1. LaSr on top of Al2O3: r2SCAN (remark: a learned potential made the glass) work function Φ of the detached electrode 2.54 eV
2. Si0.46875Ge0.40625Sn0.125/Si0.46875Ge0.53125 on Ge(001): HSE06+SOC conduction-band offset (Si0.46875Ge0.53125 minus Si0.46875Ge0.40625Sn0.125) -0.180 eV, valence-band offset (Si0.46875Ge0.40625Sn0.125 minus Si0.46875Ge0.53125) 0.0707 eV, theoretical Eg(Si0.46875Ge0.40625Sn0.125) 0.790 eV, theoretical Eg(Si0.46875Ge0.53125) 0.681 eV
3. C2/m TiO (001)/Fddd TiSi2 (001) junction: r2SCAN+rVV10 work per unit area to separate the interface into two free surfaces 2.66 J/m2, shortest nearest-neighbor distance across the interface 2.11 Å, work function of TiO minus that of TiSi2 -0.747 eV
4. Cmc21 K2S3 (010)/Fm-3m MnSe (100) junction: r2SCAN+rVV10 work per unit area to separate the interface into two free surfaces 0.542 J/m2, shortest nearest-neighbor distance across the interface 2.66 Å, dipole-induced potential shift at the interface -2.60 eV
5. P42/mnm MnO2 (110)/Pnma YF3 (010) interface: r2SCAN+rVV10 with HSE06 band edges valence-band offset (MnO2 minus YF3) 2.98 eV, conduction-band offset (MnO2 minus YF3) -5.56 eV
6. bilayer with ZrNCl on top of phosphorene: r2SCAN+rVV10 Eb 14.2 meV Å⁻², vertical distance between the layers 3.44 Å, interface dipole (ID) -0.103 eV
7. Sc3SbTe2 (Immm): r2SCAN+rVV10 net spin moment 0.00 μB per atom
8. I-42d AgAlSe2 (101)/P63/mmc WSe2 (0001) interface: r2SCAN+rVV10 with HSE06 band edges valence-band offset (AgAlSe2 minus WSe2) -0.739 eV, conduction-band offset (AgAlSe2 minus WSe2) 0.158 eV